| Formula | Space group | Case | Functional | Result | observed |
|---|---|---|---|---|---|
| Ba3PbCl8 | I4/mmm | - | derived from G₀W₀@HSE06 | one-shot GW bandgap correction ΔE_g on top of HSE06 1.64 eV | - |
| LiPrSb | Pnma | (102) surface | r²SCAN | surface energy σ 0.72 J/m2 | - |
| hexagonal GST124 | - | - | r²SCAN+rVV10 | modulus of rigidity 24.2 GPa; elastic modulus 58.7 GPa | - |
| Li₂Ni₃F₈ | P4₃32, cubic | - | r²SCAN+U | mass per unit volume 3.89 g/cm³; decomposition energy (negative if stable) 38 meV atom⁻¹ | - |
| MnFeGa | Pnma, orthorhombic | (201) slab | r²SCAN | work function φ 4.10 eV | - |
| Ag₂In₂Te₃S | C2, monoclinic | - | r²SCAN | formation energy from the elements -0.41 eV atom⁻¹ | - |
| Ti₃Zn₂Al₂ | Cmmm, orthorhombic | - | r²SCAN | formation energy from the elements -0.36 eV atom⁻¹ | - |
| Bi3Te4 | R-3m | - | derived from the RPA on formation and cohesion (on r²SCAN's orbitals) | RPA-calculated compound formation energy ΔE_f per Bi -0.35 eV | - |
| M-erbium tantalate | - | - | r²SCAN | modulus of rigidity 81 GPa; elastic modulus 209 GPa | - |
| FeTiTaO₆ | P4₂nm, tetragonal | - | spin-polarised G₀W₀@r²SCAN | energy of the lowest unoccupied d state above the CBM (G0W0 from r2SCAN) 0.00 eV | - |
| Ba2NbO4 | I4/mmm | (001) surface | r²SCAN | work function φ 2.28 eV | - |
| kesterite-type Cu₂ZnSiTe₄ | - | - | HSE06 | calculated minimum direct energy gap 1.48 eV | Cu2ZnSiTe4 (tetragonal, I-42m): band gap = 1.47 eV |
| SnGeO₄ | Cmmm, orthorhombic | (010) slab | r²SCAN | surface energy σ 1.32 J/m2 | - |
| MnAl₃ | P4₂/mnm, tetragonal | (111) slab | r²SCAN | surface energy σ 1.52 J/m2 | - |
| Ti₄N | Cmmm, orthorhombic | - | r²SCAN | mass per unit volume 4.68 g/cm³; decomposition energy (negative if stable) 32 meV atom⁻¹; atomisation energy per atom 5.55 eV atom⁻¹; total DOS at the Fermi energy 0.51 per eV per atom | - |
| HfVO₄ | C2/m, monoclinic | - | HSE06 | atomic volume 12.9 Å3/atom | - |